monoclinic Sc8PtGa2 (space group C2/m, #12) by DFT-r2SCAN → magnetization M 0.0 μ_B/atom
tetragonal Ba2CuAmO6 (space group I4/mmm, #139) by DFT-r2SCAN → magnetization M 0.0 μ_B/atom
tetragonal CrGa3 (space group P42/mnm, #136) by DFT-r2SCAN → magnetization M 0.0 μ_B/atom
monoclinic Cs5NpSe6 (space group C2/m, #12) by r²SCAN+rVV10 → magnetization M 0.0 μ_B/atom